formula & space group & case & method & result \\
\hline
Na12(CN2)5 & #12 & - & r2SCAN+rVV10 & bulk modulus K 39 GPa \\
wurtzite BeTe & P63mc & Sb on Te's site & the study of a defect (r2SCAN+rVV10, along one configuration coordinate) & width of the acceptor-related luminescence band at room temperature 0.23 eV; Huang-Rhys factor of the defect 2.6 \\
(02-21)-oriented Co4Ge3Sb6Se3 surface & #148 & - & RPBE & RPBE adsorption energy of H 0.04 eV \\
MgNi2 & #194 & elements: metals & DFT (r2SCAN) & formation energy E_f of the most favorable swap defect between two different elements 1.37 eV \\